| Compound | Symmetry | Case | Method | Remark | Result |
|---|---|---|---|---|---|
| tetragonal Sc6Pd4CuAg | I4/mmm, tetragonal | - | DFT-PBEsol | - | calculated energy gap 0.00 eV |
| monoclinic Sc6Sb5Te | C2/m, monoclinic | (010)-oriented surface, 6.2 Å slab | DFT-PBEsol | - | WF 4.12 eV |
| orthorhombic Ni3CN | Cmcm, orthorhombic | - | AM05 | - | electronic DOS in a window of about ±0.4 eV centered on the Fermi energy 0.579 states/eV per atom |
| Rb2MnHgCl6 | R-3 | - | MACE-MPA-0 (machine-learned potential) | not the ground state | lowest Γ-point phonon frequency excluding acoustic modes (imaginary reported as negative) 12.52 cm-1 |
| tetragonal MnCo2Sn | P4/mmm, tetragonal | neutral antisite Co on the Mn sublattice (Co_Mn), 32-atom simulation cell, with respect to the elemental phases | DFT-PBEsol | - | formation energy E_f 0.78 eV |
| rhombohedral BaNiSn2 | R-3m, rhombohedral | - | DFT-PBEsol | - | heat of formation -0.51 eV per atom |
| MgIn2P2 | P63/mmc | (10-10) surface, 13.6 Å film | DFT (LDA) | doubtful: it includes the strain energy of another functional's geometry | surface energy per unit area 1.26 J/m^2 |
| Bi2Te3-type indium sesquitelluride | - | Au incorporated on the In sublattice (Au_In), doped with 25% gold | r2SCAN+D3(BJ)-ATM | - | electronic DOS in a window of about ±0.4 eV centered on the Fermi energy 0.387 states/eV per atom |